Computed values

SnPtSc$_2$(110) surface (space group P4/mmm), 4.6 Å slab by DFT (PBEsol) -> work function 3.78 eV
AuVNb$_2$(110) surface (space group P4/mmm), 4.6 Å slab by HISS (remark: doubtful: it includes the strain energy of another functional's geometry) -> E$_{surf}$ 1.97 J m-2
Co$_4$ScY$_3$Mg$_6$ (space group Cm) by SevenNet-l3i5 (machine-learned potential) -> heat of formation -0.15 eV per atom
RbMgCrF6 (space group P312), (11-20) surface, 10.5 Å film by r2SCAN meta-GGA -> maximum atom-resolved spin moment 2.552 μ_B